Simulation summary

When an O atom (bonded to H and C, and to Ga of the surface; donating an H bond to O) of intact adsorbed iPrOH on amorphous InGaZnO4 with a surface OH density of 6.9 nm⁻² (θ = 0.86 nm⁻²) is calculated with HSE06 ΔSCF on r²SCAN+rVV10 geometries (remark: not checked against measurements; one small patch, and a learned potential made the glass; the surface is metastable, as it has a lower form), the core-level O 1s binding-energy shift (relative to O bonded to H and C in gaseous iPrOH) is -0.61 eV.